| formula | system | theory | remark | result |
|---|---|---|---|---|
| amorphous gallium zinc oxide with an atomic Ga:Zn ratio of 1:1 | O atom (bonded to 2 Ga and 1 Zn at 1.81 to 2.27 Å), quenched structure 7, no defects | r²SCAN | such values missed their lab check; a learned potential made the glass; the sign means little, as η is near 1 | ¹⁷O QCC (C_Q) 4.50 MHz; electric-field-gradient (EFG) asymmetry η 0.95 |
| amorphous In-Zn oxide (In:Zn = 5:1) | O atom (bonded to 3 In and 1 Zn; 3.82 Å from the defect) at interstitial H (charge -1; as H on metal; nearest metals In at 1.9 Å, In at 1.9 Å, In at 3.2 Å, In at 3.2 Å and In at 3.5 Å) | HSE06 on r2SCAN geometries | such values missed their lab check; a learned potential made the glass; usually not the lowest form at this charge; includes a lasting rearrangement of the glass | ¹⁷O QCC (C_Q) -2.29 MHz |
| Ga₂O₃ in the amorphous phase | O atom (bonded to 3 Ga; 2.59 Å from the defect) at an O vacancy with one H 2.6 Å away (charge -1; as H on metal; the missing O was bonded to 4 Ga; the metals nearest to the vacant site are Ga at 1.5 Å, Ga at 1.8 Å, Ga at 2.3 Å, Ga at 2.3 Å and Ga at 3.3 Å) | HSE06 on r2SCAN geometries | such values missed their lab check; a learned potential made the glass; metals trap two of the electrons | ¹⁷O QCC (C_Q) 4.58 MHz |
| amorphous In-Ga-Zn oxide (In:Ga:Zn = 1:4:1) | O atom (bonded to 3 Ga; to 1 In and 2 Ga without the defect; 2.35 Å from the defect) at interstitial H (charge -1; as H on metal; nearest metals In at 1.9 Å, Ga at 1.9 Å, Zn at 2.6 Å, Ga at 2.8 Å and Zn at 3.1 Å) | LAK on r2SCAN geometries | such values missed their lab check; a learned potential made the glass; usually not the lowest form at this charge; includes a lasting rearrangement of the glass | ¹⁷O QCC (C_Q) 3.53 MHz |
| amorphous In-Ga-Zn oxide (In:Ga:Zn = 1:2:1) | O atom (bonded to 3 In and 1 Ga; to 2 In and 1 Ga without the defect; 3.10 Å from the defect) at an O vacancy holding two H (charge +2; as one H on metal and a hydroxyl; the missing O was bonded to 2 In, 1 Ga and 1 Zn; nearest metals Zn at 2.0 Å, In at 2.2 Å, In at 2.3 Å, Ga at 2.5 Å and In at 3.4 Å) | LAK on r2SCAN geometries | such values missed their lab check; a learned potential made the glass; the sign means little, as η is near 1 | ¹⁷O QCC (C_Q) 2.27 MHz |
| amorphous In-Zn oxide (In:Zn = 1:1) | O atom (bonded to 3 In; to 3 In and 1 Zn without the defect; 2.62 Å from the defect) at an O vacancy holding one H (charge +1; as H on metal; the missing O was bonded to 1 In and 2 Zn; nearest metals Zn at 1.8 Å, Zn at 1.9 Å, In at 2.4 Å, In at 3.4 Å and Zn at 3.5 Å) | r²SCAN | such values missed their lab check; a learned potential made the glass | ¹⁷O QCC (C_Q) 5.94 MHz; electric-field-gradient (EFG) asymmetry η 0.43 |
| amorphous gallium zinc oxide with an atomic Ga:Zn ratio of 5:1 | O atom (bonded to 2 Ga and 1 Zn; 3.16 Å from the defect) at interstitial H (charge -1; as H on metal; nearest metals Ga at 1.7 Å, Zn at 1.7 Å, Ga at 3.0 Å, Ga at 3.1 Å and Ga at 3.2 Å) | LAK on r2SCAN geometries | such values missed their lab check; a learned potential made the glass; usually not the lowest form at this charge; includes a lasting rearrangement of the glass | ¹⁷O QCC (C_Q) 5.97 MHz |
| amorphous indium zinc oxide with an atomic In:Zn ratio of 1:2 | O atom (bonded to 2 In and 1 Zn; to 2 In and 2 Zn without the defect; 3.09 Å from the defect) at an O vacancy holding one H (charge -1; as H on metal; the missing O was bonded to 2 In and 2 Zn; nearest metals Zn at 1.9 Å, In at 2.1 Å, Zn at 2.4 Å, In at 2.5 Å and Zn at 2.9 Å) | HSE06 on r2SCAN geometries | such values missed their lab check; a learned potential made the glass; it may ionize in a larger cell; metals trap two of the electrons, and in HSE06 such forms are almost never as stable as charge +1; includes a lasting rearrangement of the glass; the sign means little, as η is near 1 | ¹⁷O QCC (C_Q) -3.14 MHz |
| amorphous indium gallium oxide with an atomic In:Ga ratio of 1:5 | O atom (neighbours Ga at 1.88 Å (which has 5 O), Ga at 1.90 Å (5 O), Ga at 1.97 Å (4 O); 2.43 Å from the defect) at interstitial H (charge -1; as H on metal; nearest metals Ga at 1.6 Å, Ga at 1.7 Å, Ga at 2.7 Å, Ga at 3.1 Å and Ga at 3.1 Å) | HSE06 on r2SCAN geometries | such values missed their lab check; a learned potential made the glass; usually not the lowest form at this charge | ¹⁷O QCC (C_Q) 5.94 MHz; electric-field-gradient (EFG) asymmetry η 0.40 |
| amorphous gallium zinc oxide with an atomic Ga:Zn ratio of 2:1 | O atom (bonded to 1 Ga and 3 Zn at 1.90 to 2.03 Å), quenched structure 5, no defects | r²SCAN | such values missed their lab check; a learned potential made the glass | ¹⁷O QCC (C_Q) 1.29 MHz; electric-field-gradient (EFG) asymmetry η 0.31 |
| In₂O₃ in the amorphous phase | O atom (bonded to 4 In; 3.46 Å from the defect) at interstitial H (charge -1; as a hydroxyl; nearest metals In at 2.6 Å, In at 2.7 Å, In at 2.8 Å, In at 3.5 Å and In at 3.6 Å) | HSE06 on r2SCAN geometries | such values missed their lab check; a learned potential made the glass; the structure isn't a minimum in HSE06; it may ionize in a larger cell; metals trap two of the electrons, and in HSE06 such forms are almost never as stable as charge +1; includes a lasting rearrangement of the glass | ¹⁷O QCC (C_Q) 1.29 MHz |
| amorphous In-Ga-Zn oxide (In:Ga:Zn = 1:3:6) | O atom (bonded to 3 Zn; 2.97 Å from the defect) at an O vacancy with one H 4.0 Å away (charge -1; as H on metal; the missing O was bonded to 2 Ga and 2 Zn; the metals nearest to the vacant site are Ga at 1.3 Å, Zn at 1.8 Å, Zn at 2.0 Å, Zn at 3.1 Å and Ga at 3.6 Å) | LAK on r2SCAN geometries | such values missed their lab check; a learned potential made the glass; metals trap two of the electrons, and in HSE06 such forms are almost never as stable as charge +1; includes a lasting rearrangement of the glass | ¹⁷O QCC (C_Q) 3.93 MHz |